a Σ27(115) copper grain boundary with oxygen replacing the host atom at the spacious site in a cell enlarged by a factor of 3 was studied in PET-MAD (a learned potential, grain ang: 18, relaxed ang: 12), where its segregation energy per defect equals 0.0300 eV and its excess volume equals 0.528 Å.
the Ru (10-14) GB (configuration 2) with a vacancy at its compressed site was studied in LDA (VASP, on a learned potential's structure, mesh ang: 32), where its segregation energy per defect equals -2.51 eV and its boundary energy equals 2.417 J/m².
a (20-21) grain boundary in Ru with O in hole 3 was studied in r²SCAN, where its segregation energy per defect equals -1.32 eV, its boundary energy equals 0.129 J/m², its excess volume equals 0.390 Å and its specific resistance equals 0.611 fΩ m².
Mo Σ11(332) with C_i at GB site 1 was studied in LDA (VASP, on a learned potential's structure, mesh ang: 32), where its segregation energy per defect equals -2.26 eV.
Within r²SCAN, a Σ7(123) grain boundary in Mo with S for its tight atom, in a 2-fold cell is found to have a segregation energy per defect of -2.17 eV, a boundary energy of 1.09 J/m² and an excess volume of 0.541 Å.
Within r²SCAN, a 2-fold supercell of the copper Σ9(221) boundary with sulfur replacing the host atom at the spacious site is found to have a segregation energy per defect of -0.63 eV, a boundary energy of 0.61 J/m² and an excess volume of 0.597 Å.
a Σ19(331) grain boundary in Rh with S at interstitial site 1 was studied in LDA (VASP, on a learned potential's structure, mesh ang: 32), where its segregation energy per defect equals -1.48 eV and its boundary energy equals -0.0800 J/m².
a (10-15) grain boundary in ruthenium doped interstitially with sulfur at position 2 was studied in r2SCAN (our DFT code, on a learned potential's structure, mesh ang: 32), where its segregation energy per defect equals -2.02 eV.
Cu Σ5(210) GB + C_i (site 3, ×2 cell) was studied in r²SCAN, where its segregation energy per defect equals -0.89 eV, its boundary energy equals 0.51 J/m², its excess volume equals 0.437 Å and its specific resistance equals 0.403 fΩ m².
Within r²SCAN, a Σ27(552) grain boundary in Mo, second form, with its roomy atom taken out is found to have a segregation energy per defect of -0.564 eV, a boundary energy of 3.488 J/m², an excess volume of 0.749 Å and a specific resistance of 0.856 fΩ m².
a Σ5(310) grain boundary in Cu with C in hole 1 and O for its roomy atom was studied in r²SCAN, where its segregation energy per defect equals -0.73 eV, its boundary energy equals -0.19 J/m² and its excess volume equals 1.31 Å.
Within r²SCAN, Σ9(221) Ir with O_i at GB site 1 is found to have a segregation energy per defect of -0.8 eV, a boundary energy of 0.69 J/m² and an excess volume of 0.528 Å.
a (100) twist grain boundary (Σ = 5) in copper decorated with C in void 1 and S in place of the tight-site atom was studied in r²SCAN, where its segregation energy per defect equals -0.67 eV and its excess volume equals 0.864 Å.
Within r²SCAN, a (10-12) grain boundary in Ru with C in hole 3 is found to have a segregation energy per defect of -0.16 eV and an excess volume of 0.526 Å.
the Mo Σ5(310) grain boundary with substitutional O at the tight site was studied in PET-MAD (a learned potential), where its segregation energy per defect equals -2.58 eV and its excess volume equals 0.689 Å.
Within PET-MAD (a learned potential), the second variant of the Σ3(111) grain boundary in tungsten with the compressed atom removed is found to have a segregation energy per defect of -3.69 eV and an excess volume of 0.321 Å.
a Σ17(223) grain boundary in Ir with H at interstitial site 2, C at interstitial site 3, substitutional N at the loose site and substitutional P at the tight site was studied in LDA (VASP, on a learned potential's structure, grain ang: 12, mesh ang: 21), where its segregation energy per defect equals -1.06 eV.
the N-doped W Σ5(100) twist GB (interstitial site 2) was studied in HSE06 (our DFT code, on a learned potential's structure, coarse mesh), where its segregation energy per defect equals -3.51 eV and its boundary energy equals 2.22 J/m².
Within PET-MAD (a learned potential), a Σ3(112) grain boundary in Cu with S in hole 1 and O for its tight atom is found to have a segregation energy per defect of -0.48 eV and an excess volume of 1.55 Å.
a Σ13(134) grain boundary in Ir with B in hole 3 and F for its roomy atom and N for its tight atom was studied in r2SCAN (our DFT code, on a learned potential's structure, mesh ang: 24), where its segregation energy per defect equals -1.81 eV and its boundary energy equals -0.42 J/m².
a Σ19(116) grain boundary in W with B at interstitial site 2 was studied in HSE06 (our DFT code, on a learned potential's structure, mesh ang: 32), where its segregation energy per defect equals -4.10 eV and its boundary energy equals 0.87 J/m².
the W Σ19(116) GB with S substituting for W at the open site was studied in r²SCAN, where its segregation energy per defect equals -3.03 eV and its excess volume equals 0.972 Å.
the Cl-doped Ir Σ5(310) grain boundary (substitution at the loose site) was studied in r2SCAN (our DFT code, on a learned potential's structure, grain ang: 16, mesh ang: 40, relaxed ang: 11), where its segregation energy per defect equals -2.68 eV.
Ir Σ11(113) with Si_Ir at the tight GB site was studied in r²SCAN, where its segregation energy per defect equals -0.33 eV, its boundary energy equals 0.16 J/m², its excess volume equals 1.20 Å and its specific resistance equals 1.049 fΩ m².